First-principles data

CsCl-type CuSc(1 1 0) surface, 13.8 Å film | PBE | mean distance to the nearest neighbour: 2.711 Å | distance between the film's outermost nuclei: 11.62 Å | shortest distance between two atoms: 2.673 Å
antifluorite disodium oxide | B3LYP | computed band gap: 3.88 eV
Cd5HgS6 (P3m1), neutral Hg-on-Cd antisite (site 3 of 5), 36-atom cell | r2SCAN | mean outward shift of the defect site's first shell of neighbours: 0.021 Å | largest shift of a host atom: 0.032 Å
Mo3W2NbC6 (P3m1, trigonal) | PET-MAD-S 1.6 (machine-learned potential) | formation energy: -0.25 eV per atom
orthorhombic molybdenum nickel boride(0 1 0) surface, 9.0 Å film | PBE | computed band gap: 0.00 eV [measured: bulk Mo2NiB2 (Immm): band gap 0 eV (metallic, no gap)]
hafnia(1 0 0) surface (P4_2/nmc, tetragonal), 8.9 Å film | PBE0@PBE | computed smallest direct gap: 5.656 eV [measured: bulk HfO2 (phase not stated): smallest direct gap 5.9 eV]
stishovite (silicon dioxide) (P4_2/mnm, tetragonal), (1 0 0) surface, 12.6 Å film | LDA (remark: doubtful: it includes the strain energy of another functional's geometry) | surface energy: 1.63 J/m² [measured: SiO2 (amorphous): mean surface energy 0.259 J/m² (296 K, surface enthalpy, dried precipitated silica gel, heat of solution calorimetry)]
ZrHfAs2Br2 (P2/m, monoclinic) | MACE-MPA-0 (machine-learned potential) (remark: doubtful: it includes the strain energy of another functional's geometry) | formation energy: -0.84 eV per atom